Simulation summary

r2SCAN meta-GGA gives 2H-SiC (P63mc) (+2.4% biaxial strain in the (11-20) plane, other dimensions held) an E$_{strained}$ − E$_{unstrained}$ of 21.39 meV/atom and an average in-plane normal stress (+ tensile, − compressive) of 13.18 GPa.
PET-OMAD-S (machine-learned potential) gives wurtzite ZnO (P63mc) (+0.8% biaxial strain in the (11-20) plane) an E$_{strained}$ − E$_{unstrained}$ of 0.813 meV/atom and an average in-plane normal stress (+ tensile, − compressive) of 1.412 GPa.
GFN1-xTB (tight binding) gives trigonal ordered Sn$_{0.125}$Si$_{0.875}$ (P3m1, #156) (+2.4% biaxial strain in the (0001) plane) an E$_{strained}$ − E$_{unstrained}$ of 12.05 meV/atom and an average in-plane normal stress (+ tensile, − compressive) of 3.390 GPa.
PET-MAD-S 1.6 (machine-learned potential) predicts that BaSiO3 (R-3m) (-4.5% uniaxial strain along [1-100]) has an E$_{strained}$ − E$_{unstrained}$ of 19.29 meV/atom and an applied uniaxial stress (σ > 0 for tension) of -11.87 GPa.
Stillinger-Weber (force field) predicts that rhombohedral Cd$_{2}$Zn$_{2}$S$_{3}$Te (R3m, #160) (-1% biaxial strain in the (0001) plane) has an E$_{strained}$ − E$_{unstrained}$ of 2.650 meV/atom and an average in-plane normal stress (+ tensile, − compressive) of -1.754 GPa.
r2SCAN meta-GGA gives orthorhombic SrZrO$_{3}$ (Pnma, #62) (+2% biaxial strain in the (001) plane) an E$_{strained}$ − E$_{unstrained}$ of 9.525 meV/atom and an average in-plane normal stress (+ tensile, − compressive) of 5.375 GPa.
DFT-LDA gives cubic SrCaAuSb (F-43m, #216) (+0.75% uniaxial strain along [100]) an E$_{strained}$ − E$_{unstrained}$ of 0.254 meV/atom and an applied uniaxial stress (σ > 0 for tension) of 0.453 GPa.
PET-MAD-S 1.6 (machine-learned potential) gives tetragonal ordered Ga$_{0.5}$Al$_{0.5}$N (P4/mmm, #123) (-1% biaxial strain in the (100) plane) an E$_{strained}$ − E$_{unstrained}$ of 3.603 meV/atom and an average in-plane normal stress (+ tensile, − compressive) of -6.587 GPa.